Relaxed structures from a DFT study of Cd on Ga's site next to Cd on Ga's site in GaP (F-43m)

They can include metastable forms, forms that only their symmetry keeps from distorting, and reference structures, such as a clean host or a free molecule. Many lattices were held, and may come from another functional. Learned potentials proposed many of the starting structures, and made any amorphous part.

A supercell with the defect (2 Cd, 106 Ga and 108 P atoms, charge -1, net moment 1 μB), relaxed in HSE06:
216
Lattice="0 0 16.3558 0 16.3559 0 -16.3559 0 0" pbc="T T T"
Ga -10.88 0.022 0.013
Ga -5.438 0.002 0.013
Ga -13.598 2.748 0.011
Ga -8.169 2.734 0.009
Ga -10.896 5.475 0.023
Ga -5.445 5.45 0.004
Ga -13.63 8.175 0.002
Ga -8.169 8.178 0.009
Ga -2.724 8.177 0.001
Ga -10.898 10.883 0.018
Ga -5.45 10.908 0.002
Ga -0.001 10.902 0.001
Ga -13.632 13.606 0.017
P -14.982 1.363 1.349
P -9.513 1.366 1.388
P -4.079 1.366 1.369
P -12.261 4.116 1.389
P -6.806 4.094 1.372
P -1.359 4.088 1.359
P -14.995 6.814 1.363
P -9.531 6.828 1.381
P -4.085 6.816 1.366
P -12.268 9.53 1.374
P -6.81 9.546 1.368
P -1.365 9.54 1.364
P -14.994 12.245 1.382
P -9.538 12.266 1.365
P -4.087 12.268 1.365
P -12.262 14.995 1.356
P -6.812 14.992 1.366
P -1.367 14.992 1.366
Ga -13.627 -0.001 2.719
Ga -8.165 0.001 2.74
Ga -2.727 0 2.727
Ga -16.35 2.72 2.714
Ga -10.899 2.728 2.729
Ga -5.448 2.726 2.73
Ga -2.723 5.449 2.723
Ga -13.63 5.464 2.737
Ga -8.174 5.45 2.733
Ga -10.9 8.181 2.732
Ga -5.45 8.178 2.728
Ga -0.001 8.177 2.724
Ga -13.63 10.894 2.736
Ga -8.176 10.908 2.728
Ga -2.726 10.905 2.725
Ga -16.354 13.629 2.724
Ga -10.906 13.634 2.723
Ga -5.452 13.63 2.725
P -12.267 1.363 4.089
P -6.809 1.366 4.099
P -1.369 1.366 4.079
P -14.997 4.089 4.082
P -9.537 4.09 4.095
P -4.089 4.092 4.089
P -12.267 6.828 4.089
P -6.812 6.816 4.092
P -1.366 6.816 4.085
P -14.998 9.539 4.091
P -9.535 9.539 4.087
P -4.089 9.543 4.089
P -12.267 12.267 4.088
P -6.813 12.268 4.09
P -1.365 12.268 4.087
P -14.993 14.993 4.086
P -9.541 14.993 4.091
P -4.089 14.991 4.089
Ga -0.014 0.001 5.437
Ga -13.634 2.728 5.449
Ga -2.73 2.726 5.448
Ga -0.004 5.449 5.445
Ga -10.904 5.464 5.441
Ga -13.634 8.18 5.445
Ga -2.728 8.178 5.45
Ga -10.905 10.894 5.441
Ga -0.003 10.907 5.45
Ga -10.907 -0.001 5.458
Ga -5.451 0 5.451
Ga -8.184 2.72 5.463
Ga -5.455 5.449 5.455
Ga -8.177 8.177 5.454
Ga -5.452 10.905 5.452
Ga -13.628 13.634 5.454
Ga -8.18 13.629 5.453
Ga -2.726 13.63 5.452
P -15.02 1.365 6.79
P -9.551 1.363 6.827
P -4.099 1.366 6.809
P -12.273 4.116 6.789
P -6.819 4.088 6.819
P -1.372 4.093 6.806
P -15.003 6.826 6.797
P -9.539 6.814 6.814
P -4.093 6.816 6.812
P -12.266 9.53 6.803
P -6.813 9.54 6.813
P -1.368 9.545 6.81
P -9.54 12.245 6.795
P -14.996 12.266 6.812
P -4.091 12.268 6.813
P -12.272 14.994 6.821
P -6.811 14.992 6.811
P -1.366 14.992 6.812
Ga -13.654 0.021 8.164
Ga -2.74 0.001 8.164
Ga -10.935 2.747 8.166
Ga -5.464 2.72 8.184
Ga -0.008 2.733 8.17
Ga -8.186 5.446 8.185
Ga -2.733 5.449 8.173
Ga -13.637 5.473 8.156
Ga -10.904 8.174 8.176
Ga -5.454 8.177 8.177
Ga -0.009 8.176 8.169
Ga -13.637 10.882 8.159
Ga -8.177 10.902 8.177
Ga -2.728 10.907 8.175
Ga -16.352 13.636 8.182
Ga -10.902 13.605 8.159
Ga -5.454 13.629 8.18
Ga -8.187 16.344 8.187
P -1.388 1.365 9.513
P -12.367 1.454 9.466
P -9.545 4.083 9.545
P -4.096 4.089 9.537
P -15.029 4.15 9.505
P -12.267 6.814 9.537
P -6.815 6.814 9.539
P -1.381 6.826 9.531
P -15.001 9.53 9.533
P -9.538 9.535 9.537
P -4.087 9.538 9.535
P -12.268 12.227 9.509
P -6.796 12.245 9.54
P -1.366 12.266 9.538
P -9.495 14.897 9.494
P -14.99 14.99 9.544
P -4.093 14.993 9.54
P -6.829 1.363 9.551
Ga -5.459 -0.001 10.907
Ga -0.014 0.021 10.88
Cd -10.922 0.059 10.92
Ga -8.167 2.747 10.936
Ga -2.729 2.728 10.899
Ga -13.678 2.788 10.856
Ga -10.909 5.446 10.909
Ga -5.441 5.464 10.904
Ga -0.022 5.473 10.896
Ga -13.633 8.173 10.901
Ga -8.176 8.175 10.904
Ga -2.732 8.18 10.899
Ga -10.902 10.895 10.902
Ga -5.441 10.894 10.904
Ga -0.018 10.882 10.897
Ga -13.652 13.557 10.88
Ga -8.161 13.606 10.901
Ga -2.724 13.634 10.905
P -15.069 1.454 12.167
P -4.089 1.363 12.267
P -12.267 4.083 12.268
P -6.79 4.116 12.273
P -1.389 4.116 12.261
P -14.996 6.814 12.267
P -9.537 6.815 12.267
P -4.089 6.828 12.267
P -12.267 9.534 12.267
P -6.804 9.53 12.266
P -1.375 9.53 12.268
P -15.024 12.227 12.266
P -9.51 12.227 12.267
P -4.09 12.267 12.267
P -12.268 14.763 12.268
P -6.822 14.995 12.272
P -1.357 14.995 12.261
P -9.468 1.453 12.367
Ga -2.72 -0.001 13.627
Cd -13.614 0.059 13.612
Ga -5.449 2.728 13.634
Ga -0.012 2.748 13.598
Ga -13.625 5.446 13.625
Ga -8.155 5.475 13.637
Ga -2.737 5.464 13.629
Ga -10.901 8.174 13.633
Ga -5.445 8.181 13.633
Ga -0.002 8.174 13.63
Ga -13.632 10.895 13.631
Ga -8.16 10.882 13.635
Ga -2.737 10.894 13.629
Ga -5.455 13.634 13.628
Ga -0.018 13.605 13.632
Ga -8.165 0.022 13.653
Ga -10.854 2.79 13.68
Ga -10.88 13.557 13.652
P -6.79 1.366 15.02
P -1.35 1.363 14.983
P -14.989 4.083 14.988
P -4.083 4.09 14.997
P -9.504 4.152 15.03
P -12.266 6.815 14.996
P -6.797 6.828 15.003
P -1.363 6.814 14.995
P -14.996 9.535 14.996
P -9.534 9.531 15
P -4.091 9.539 14.998
P -12.266 12.228 15.023
P -1.382 12.245 14.994
P -6.813 12.266 14.995
P -15.04 14.897 15.039
P -9.544 14.991 14.99
P -4.087 14.993 14.993
P -12.167 1.454 15.067
Ga -2.715 2.72 16.35
Ga -16.348 5.446 16.348
Ga -16.347 16.345 16.347
Ga -8.182 13.636 16.351
Ga -2.725 13.63 16.353
